CdHg2ZnTe4 in I-4, #82, substitutional Bi impurity at the Cd site, 1/4 substitution by PBEsol -> ΔE_sub 1.72 eV
GeSi5N8 in Pm, S substituting for N (site 5 of 8), 1 in 16 by PBEsol -> ΔE_sub 4.84 eV
PtPdTe2S2 in Pm, Br substituting for S (next to 2 Pd and 1 Pt), 1 in 8 by rev-vdW-DF2 -> ΔE_sub 0.18 eV
MgO in I4/mmm, #139, substitutional N impurity at the O site, 1-in-27 doping, with +0.8% equibiaxial strain parallel to (001) by r²SCAN+D3(BJ)-ATM -> ΔE_sub 6.26 eV
K6Si2O7 in P21/c, #14, substitutional Cl impurity at the O site (site 3 of 4), 1/14 substitution by SevenNet-l3i5+D3(BJ) (machine-learned potential) -> ΔE_sub 1.64 eV
Sn2S3Se in P3m1, As substituting for Se, 1 in 4 by MACE-MPA-0+D3(BJ) (machine-learned potential) -> ΔE_sub 1.44 eV
Zr2TaNbN4 in Pmm2, #25, substitutional Bi impurity at the Nb site, 1/4 substitution by r²SCAN -> ΔE_sub 6.69 eV
InAl3As4 in P-43m, Mg substituting for Al, 1 in 12 by r²SCAN (remark: doubtful: it includes the strain energy of another functional's geometry) -> ΔE_sub 0.73 eV